DFT results

ordered W₀.₅Mo₀.₅N (space group C2/m), uniaxially strained by +0.5% along [010]; revPBE (remark: doubtful: the average over energy may be far from the value at the Fermi level itself, and can even change the other way); average DOS within approximately ±0.4 eV of the Fermi level: 0.460 states/eV per atom